First-principles data

| Crystal | Symmetry | Case | Method | Substitutional energy [eV] |
|---|---|---|---|---|
| AgPd5Se | P4/mmm | Mn on the Pd site (12-fold site), 1 in 20 | DFT-PBEsol | 0.19 |